| Compound | System | Method | Remark | Result |
|---|---|---|---|---|
| bare (110) face of tungsten | HfCl4 adsorbed on a full inhibitor layer of isopropanol (bound by iPrOH → C3H7O* + ½ H2; 4.0 per nm²), lateral cell area: 1.48 nm² | transition-state theory on optB88-vdW//r2SCAN+rVV10 | not checked against measurements; it binds more strongly between the inhibitors; rates may be too high at low temperature; with estimated vibrations | common logarithm of k_des in s⁻¹ for the molecularly adsorbed species leaving intact at 150 °C 12.0; common logarithm of k_des in s⁻¹ for the molecularly adsorbed species leaving intact at 250 °C 12.9 |
| bare (110) face of molybdenum | bis(ethylbenzene)molybdenum adsorbed on a full inhibitor layer of butylphosphonic acid (bound by BuPO3H2 → PC4H10O3* + ½ H2; 5.9 per nm²), less one molecule per cell,, lateral cell area: 1.54 nm² | transition-state theory on optB88-vdW//r2SCAN+rVV10 | not checked against measurements; the reference layer relaxed to a lower form; with estimated vibrations | common logarithm of k_des in s⁻¹ for the molecularly adsorbed species leaving intact at 150 °C 10.7; common logarithm of k_des in s⁻¹ for the molecularly adsorbed species leaving intact at 250 °C 12.2 |
| bare (100) face of TiN | TiCl4 adsorbed on a full inhibitor layer of butanethiol (bound by BuSH → C4H9S* + ½ H2; 5.6 per nm²), lateral cell area: 1.78 nm² | transition-state theory on optB88-vdW//r2SCAN+rVV10 | not checked against measurements; the reference layer relaxed to a lower form; with estimated vibrations | common logarithm of k_des in s⁻¹ for the molecularly adsorbed species leaving intact at 150 °C 11.7; common logarithm of k_des in s⁻¹ for the molecularly adsorbed species leaving intact at 250 °C 12.6 |
| bare (0001) face of ruthenium | tetrakis(dimethylamido)hafnium adsorbed on a full inhibitor layer of trimethylamine (bound by NMe3 → C3H8N* + ½ H2; 3.2 per nm²), lateral cell area: 1.57 nm² | transition-state theory on rev-vdW-DF2//r2SCAN+rVV10 | not checked against measurements; with estimated vibrations | common logarithm of k_des in s⁻¹ for the molecularly adsorbed species leaving intact at 150 °C 12.4 |
| AlN(0001) (3 NH2 + 1 NH3 on every four surface Al atoms) with the surface product of N-H* + MoF6 → N-MoF5* + HF | H2 adsorbed, lateral cell area: 1.00 nm² | transition-state theory on r2SCAN+rVV10 | not checked against measurements; the polar slab has an unscreened field; the precursor's own reaction is doubtful; the reference surface relaxed to a lower form | common logarithm of k_des in s⁻¹ for the molecularly adsorbed species leaving intact at 350 °C 13.1; common logarithm of k_des in s⁻¹ for the molecularly adsorbed species leaving intact at 450 °C 13.1 |
| Si0.5Ge0.5(100)-(2×1):H (1 H per dimer atom) | Mo(CO)6 adsorbed, lateral cell area: 1.22 nm² | transition-state theory on optB88-vdW//r2SCAN+rVV10 | not checked against measurements; one random arrangement of the alloy | common logarithm of k_des in s⁻¹ for the molecularly adsorbed species leaving intact at 150 °C 11.5; common logarithm of k_des in s⁻¹ for the molecularly adsorbed species leaving intact at 250 °C 12.5 |
| amorphous SiO2 film surface with an areal OH density of 4.1/nm² | (1,3-cyclohexadiene)(p-cymene)ruthenium adsorbed on a full inhibitor layer of (dimethylamino)trimethylsilane (bound by SiMe3(NMe2) + H* → SiC3H9* + C2H7N; 2.8 per nm²), lateral cell area: 1.45 nm² | transition-state theory on HSE06-D3(BJ)//r2SCAN+rVV10 | not checked against measurements; one patch of a glass that a learned potential made; the slab has a lower form; with estimated vibrations | common logarithm of k_des in s⁻¹ for the molecularly adsorbed species leaving intact at 150 °C 11.6; common logarithm of k_des in s⁻¹ for the molecularly adsorbed species leaving intact at 250 °C 13.0 |
| bare (111) face of copper | H2 adsorbed, lateral cell area: 0.88 nm² | transition-state theory on rev-vdW-DF2//r2SCAN+rVV10 | this method missed its lab check on desorption | common logarithm of k_des in s⁻¹ for the molecularly adsorbed species leaving intact at 150 °C 12.0; common logarithm of k_des in s⁻¹ for the molecularly adsorbed species leaving intact at 250 °C 11.9; common logarithm of k_des in s⁻¹ for the molecularly adsorbed species leaving intact at 350 °C 11.8; common logarithm of k_des in s⁻¹ for the molecularly adsorbed species leaving intact at 450 °C 11.7 |